We ran DD-PBE0 on HSE06 geometries on the O–Mg complex (O(i)–Mg(Si)) in 4H-SiC (4H polytype, charge +1, spin 1/2, on the quasi-cubic site of Si, about C1 symmetry, nucleus: C with 4 Si at 1.87 to 1.90 Å, 2.85 Å from the atom with the most spin) and found that its carbon-13 contact hyperfine coupling is 11.7 MHz, its ¹³C anisotropic hyperfine parameter b (A∥ = a + 2b) is 7.23 MHz and its spin-up minus spin-down electron count in the atom's Voronoi cell is 0.065 electrons.